## adsorbate-free W (110) facet, C atom (in C4H10Ga; bonded to 3 H and C; C-C 1.52 Å) of reacted GaEt3 (split into C4H10Ga (on W) and C2H5 (on W)), adsorption density 0.88 nm⁻²
r²SCAN ΔSCF on r²SCAN+rVV10 geometries results
remark: not checked against measurements; other products may be lower
C 1s core-level shift vs. C bonded to 3 H and C in gaseous TEGa (adsorbate-free surface work function added): -0.77 eV
initial-state part of the C 1s shift (relative to C bonded to 3 H and C in gaseous GaEt3, after adding the adsorbate-free surface's work function): 1.35 eV
final-state (screening) part of the C 1s shift (relative to C bonded to 3 H and C in gaseous GaEt3, after adding the adsorbate-free surface's work function): -2.12 eV

## adsorbate-free Ir (111) facet, C atom (in C10H8Ru; bonded to H, 2 C and Ru; C-C 1.42 to 1.45 Å, C-Ru 2.21 Å; one of 4 alike) of reacted RuCp2 (split into C10H8Ru (on Ir) and 2 × H (on Ir)), adsorption density 0.98 nm⁻²
r²SCAN ΔSCF on r²SCAN+rVV10 geometries results
remark: not checked against measurements; other products may be lower
EB(C 1s) + Φ(adsorbate-free surface) − EB(C 1s, C bonded to H, 2 C and Ru in RuCp2 gas): -0.16 eV
initial-state part of the C 1s shift (relative to C bonded to H, 2 C and Ru in gaseous RuCp2, after adding the adsorbate-free surface's work function): 2.13 eV
final-state (screening) part of the C 1s shift (relative to C bonded to H, 2 C and Ru in gaseous RuCp2, after adding the adsorbate-free surface's work function): -2.29 eV

## adsorbate-free Ru (0001) facet, C atom (in C8H10ORu; bonded to H, 2 C and Ru; one of 5 alike) of reacted RuCpEt(CO)2 (split into C8H10ORu (on Ru) and CO (on Ru)), adsorption density 0.99 nm⁻²
RPBE ΔSCF on r²SCAN+rVV10 geometries results
remark: not checked against measurements; other products may be lower; a charge-transfer final state, so the main line may lie higher
core-level C 1s binding-energy shift (relative to C bonded to H, 2 C and Ru in gaseous RuCpEt(CO)2, after adding the adsorbate-free surface's work function): -1.09 eV

## pristine (0001) facet of α-phase Al2O3, C atom (in C3H5O2; bonded to 2 O and C) of reacted EtCOOH (split into C3H5O2 (on Al) and H (on O)), adsorption density 0.73 nm⁻²
r²SCAN ΔSCF on r²SCAN+rVV10 geometries results
remark: not checked against measurements; other products may be lower; less sure, as electrons probably drifted into a level that the hole pulls down
core-level C 1s binding-energy shift (relative to C bonded to 2 O and C in gaseous EtCOOH): -1.18 eV
final-state (screening) part of the C 1s shift (relative to C bonded to 2 O and C in gaseous EtCOOH): -1.37 eV

## bare β-Si3N4(0001), C atom (bonded to 3 H and Al) of intact adsorbed AlMe2Cl, coverage 0.67 per nm²
HSE06 ΔSCF on r²SCAN+rVV10 geometries results
remark: not checked against measurements; the surface is metastable, as it has a lower form; at best metastable, as a reacted form is lower
C 1s XPS chemical shift vs. gas-phase Al(CH3)2Cl (its C bonded to 3 H and Al): 0.25 eV

## adsorbate-free Rh (111) facet, C atom (in C2H5Zn; bonded to 3 H and C) of reacted ZnEt2 (split into C2H5Zn (on Rh) and C2H5 (on Rh)), adsorption density 1.01 nm⁻²
r²SCAN ΔSCF on r²SCAN+rVV10 geometries results
remark: not checked against measurements; other products may be lower; the hole is probably overscreened in this small cell; a charge-transfer final state, so the main line may lie higher
C 1s CLS (reference: C bonded to 3 H and C in gas-phase Et2Zn, work function φ of the adsorbate-free surface added): -0.94 eV
final-state (screening) part of the C 1s shift (relative to C bonded to 3 H and C in gaseous ZnEt2, after adding the adsorbate-free surface's work function): -1.65 eV

## OH-terminated m-HfO2(-111) (terminal OH: 2.3 nm⁻², bridging OH: 2.3 nm⁻²), C atom (in C7H9Ru; bonded to 3 C and Ru) of the adsorbed product of the step O-H* + Ru(EtCp)2 → O-Ru(EtCp)* + EtCpH, adsorption density 0.76 nm⁻²
HSE06 ΔSCF on r²SCAN+rVV10 geometries results
remark: not checked against measurements; the product may have lower forms
core-level C 1s binding-energy shift (relative to C bonded to 3 C and Ru in gaseous Ru(EtCp)2): 0.27 eV

## bare, unpassivated NiSi(010) (space group No. 62, Pnma setting, b shortest), C atom (bonded to 3 H and Ga, and to Ni of the surface) of intact adsorbed GaMe3, adsorption density 0.89 nm⁻²
PBEsol ΔSCF on r²SCAN+rVV10 geometries results
remark: not checked against measurements; the thin slab distorts; the surface is metastable, as it has a lower form; at best metastable, as a reacted form is lower
C 1s XPS chemical shift vs. gas-phase Ga(CH3)3 (C bonded to 3 H and Ga) after adding the surface's pre-adsorption work function: -1.45 eV

## clean CoSi2(111) with the surface stacking sequence Si/Co/Si, C atom (in CO; bonded to O, and to Co of the surface) of reacted Mo(CO)6 (split into C5MoO5 (on Co and Si) and CO (on Co)), adsorption density 0.91 nm⁻²
RPBE ΔSCF on r²SCAN+rVV10 geometries results
remark: not checked against measurements; other products may be lower
chemical shift ΔEb of the C 1s photoelectron line after adding the work function of the surface without adsorbates, taking C attached to O and Mo in gas-phase Mo hexacarbonyl as zero: -2.17 eV

## dried amorphous SiO2 surface with strained, exposed Si and a free OH density of 1.4 nm⁻², C atom (in C11H13Hf; bonded to 3 H and Hf) of reacted HfCp2Me2 (split into C11H13Hf (on O) and CH3 (on Si)), adsorption density 0.69 nm⁻²
PBEsol ΔSCF on r²SCAN+rVV10 geometries results
remark: not checked against measurements; one small patch, and a learned potential made the glass; the surface is metastable, as it has a lower form; other products may be lower
core-level C 1s binding-energy shift (relative to C bonded to 3 H and Hf in gaseous HfCp2Me2): 0.10 eV

## fluorine-passivated Si(100)-2×1 surface with a single F on every dimer atom, C atom (in C4H10Ga; bonded to 3 H and C; one of 2 alike) of reacted GaEt3 (split into C4H10FGa (with F from the slab, with no bond to the surface) and C2H5 (on Si)), adsorption density 0.85 nm⁻²
PBEsol ΔSCF on r²SCAN+rVV10 geometries results
remark: not checked against measurements; other products may be lower
C 1s BE shift from TEGa vapor (reference atom: C bonded to 3 H and C): 0.17 eV

## cubic diamond (carbon), Sn(C), charge 0, atom: C with 3 C at 1.50 Å and 1 Sn at 1.88 Å, 1.9 Å from the defect
HSE06 ΔSCF on r²SCAN geometries results
remark: such values missed their lab check
ΔBE(C 1s) vs. defect-free bulk: -1.54 eV

## 4H-SiC with SiO2 films on its polar faces (model 4), C atom (bonded to 4 Si at 1.83 to 1.91 Å; 2.7 Å from the defect's centre; 1.4 Å into the 4H-SiC from the interface at the Si face (0001) of 4H-SiC) at a C dangling bond (backed by three Si, a C adatom on the hollow site) (charge -1; 0.4 Å into the amorphous SiO2 from the interface at the Si face (0001) of 4H-SiC) in a stack
HSE06 ΔSCF results
remark: atoms' shifts narrowly missed their lab check; one small model of the interface
C 1s binding energy shift with respect to the same atom without the defect: -0.73 eV

## amorphous InGaZnO4 with 6.9 OH per nm², C atom (bonded to 3 H and C) of intact adsorbed acetic acid, coverage 0.86 per nm²
PBEsol ΔSCF on r²SCAN+rVV10 geometries results
remark: not checked against measurements; one small patch, and a learned potential made the glass; the surface is metastable, as it has a lower form
C 1s binding energy minus that of C bonded to 3 H and C in gaseous AcOH: -1.16 eV

## NiAl(110) (clean surface), C atom (bonded to 3 H and C) of intact adsorbed EtOH, adsorption density 1.08 nm⁻²
r²SCAN ΔSCF on r²SCAN+rVV10 geometries results
remark: not checked against measurements; the hole is probably overscreened in this small cell
core-level C 1s binding-energy shift (relative to C bonded to 3 H and C in gaseous EtOH, after adding the adsorbate-free surface's work function): -0.30 eV
final-state (screening) part of the C 1s shift (relative to C bonded to 3 H and C in gaseous EtOH, after adding the adsorbate-free surface's work function): -1.83 eV

## surface-hydroxylated m-ZrO2(-111) (4.5 OH_br/nm²), C atom (in C3H9Si; bonded to 3 H and Si; one of 3 alike) of the adsorbed product of the step O-H* + SiMe3(NMe2) → O-SiMe3* + HNMe2, adsorption density 0.75 nm⁻²
HSE06 ΔSCF on r²SCAN+rVV10 geometries results
remark: not checked against measurements; the product may have lower forms
C 1s core-level shift (CLS) from the C site with 3 H and one Si as nearest neighbors in an isolated DMATMS molecule: -0.77 eV

## 4H-SiC(0001) surface with one OH bonded to each topmost Si atom, C atom (bonded to 3 H and C; one of 3 alike) of intact adsorbed AlEt3, adsorption density 1.02 nm⁻²
HSE06 ΔSCF on r²SCAN+rVV10 geometries results
remark: not checked against measurements; an idealized termination
C 1s BE shift from gas-phase Et3Al (reference atom: C bonded to 3 H and C): -1.66 eV

## Mo(110) slab with a p(2×1) array of O adatoms in threefold-coordinated hollows (½ monolayer), C atom (in C6H6, which has no bond to the surface; bonded to H and 2 C; one of 6 alike) of reacted Mo(C6H6)2 (split into C6H6Mo (on Mo and O) and C6H6 (with no bond to the surface)), adsorption density 0.89 nm⁻²
PBEsol ΔSCF on r²SCAN+rVV10 geometries results
remark: not checked against measurements; other products may be lower; a charge-transfer final state, so the main line may lie higher
core-level C 1s binding-energy shift (relative to C bonded to H, 2 C and Mo in gaseous Mo(C6H6)2, after adding the adsorbate-free surface's work function): -0.49 eV

## bare RuAl(110), C atom (in CH3; bonded to 3 H, and to 2 Ru of the surface) of reacted SiMe3Cl (split into C2H6Si (on Ru), CH3 (on Ru) and Cl (on Al and Ru)), coverage 1.00 per nm²
r²SCAN ΔSCF on r²SCAN+rVV10 geometries results
remark: not checked against measurements; other products may be lower
C 1s XPS chemical shift vs. C bonded to 3 H and Si in TMCS vapor with the work function of the adsorbate-free surface added: -1.58 eV
initial-state part of the C 1s shift (relative to C bonded to 3 H and Si in gaseous SiMe3Cl, after adding the adsorbate-free surface's work function): 1.67 eV
final-state (screening) part of the C 1s shift (relative to C bonded to 3 H and Si in gaseous SiMe3Cl, after adding the adsorbate-free surface's work function): -3.25 eV

## TiN(111) slab capped by a complete O plane in place of the next N plane, with one O–H bond per three capping O atoms, C atom (in C6H16N, which has no bond to the surface; bonded to 3 H and C; one of 3 alike) of reacted NEt3 (turned into C6H16N (with H from the slab, with no bond to the surface)), adsorption density 1.08 nm⁻²
PBEsol ΔSCF on r²SCAN+rVV10 geometries results
remark: not checked against measurements; an idealized termination; other products may be lower; the hole is probably overscreened in this small cell; a charge-transfer final state, so the main line may lie higher
core-level C 1s binding-energy shift (relative to C bonded to 3 H and C in gaseous NEt3, after adding the adsorbate-free surface's work function): -0.46 eV